Calculated properties

According to DFT-r2SCAN, Ti-site In (InTi) in W2TiMoTe8 [Pmm2] (1 out of 4) has an average DOS within approximately ±0.4 eV of the Fermi level of 0.376 states/eV per atom.
According to DFT-PBEsol, a neutral Ti vacancy (site 2 of 3) in NbTi5O12 [C2/m] (36-atom cell) has an average DOS within approximately ±0.4 eV of the Fermi level of 0.388 states/eV per atom.
According to DFT-HSE06, IrRh3Cu3 [P63/m] has an average DOS within approximately ±0.4 eV of the Fermi level of 0.670 states/eV per atom.
At the MVS level, a neutral Cr-on-Ti antisite (Cr_Ti) (site 2 of 2) in Ti4VCrN6 [C2/m] (24-site supercell) shows an average DOS within approximately ±0.4 eV of the Fermi level of 0.452 states/eV per atom, a spin polarization ratio near the Fermi energy of 16.73 %, a net spin magnetic moment per cell of 9.837 μ_B and a maximum spin magnetic moment on a single atom of 2.698 μ_B.
At the DFT (LDA) level, In-site Cd (CdIn) (site 2 of 4) in In4Au3SnBi [P3m1] (1 out of 16) shows an average DOS within approximately ±0.4 eV of the Fermi level of 0.379 states/eV per atom.
At the optB86b-vdW level, Ni6SiSb [P4/mmm] shows an average DOS within approximately ±0.4 eV of the Fermi level of 0.634 states/eV per atom.
At the DFT-PBEsol level, Cr-site W (WCr) in CrN [I4/m] (1 out of 12) shows an average DOS within approximately ±0.4 eV of the Fermi level of 0.693 states/eV per atom.
At the vdW-DF-cx level, a neutral Co-on-Si antisite (CoSi) in Y3CoAl3Si2 [P31m] (27-site supercell) shows an average DOS within approximately ±0.4 eV of the Fermi level of 0.455 states/eV per atom.
At the DFT-PBEsol level, Sr2FeNiO6 [Fm-3m] shows an average DOS within approximately ±0.4 eV of the Fermi level of 0.567 states/eV per atom and a maximum spin magnetic moment on a single atom of 2.468 μ_B.
At the DFT-HSE06 level, Ti4Ir7Si6 [Im-3m] shows an average DOS within approximately ±0.4 eV of the Fermi level of 0.470 states/eV per atom.
At the DFT-PBEsol level, Se-site S (SSe) in YScSe2 [R-3m] (1 out of 14) shows an average DOS within approximately ±0.4 eV of the Fermi level of 0.512 states/eV per atom.
At the DFT-PBEsol level, a neutral Ca vacancy (site 1 of 2) in Ca4YSe5 [I4/mmm] (30-atom cell) shows an average DOS within approximately ±0.4 eV of the Fermi level of 0.095 states/eV per atom.